First-principles data

Compound; Theory; Remark; Energy of the defect at the boundary minus that of the same defect in bulk RhAl [eV]
diffusion of the interstitial C along the Σ5 (310)[001] symmetric tilt grain boundary in CsCl-type RhAl; r2SCAN meta-GGA; not checked against measurements; -2.96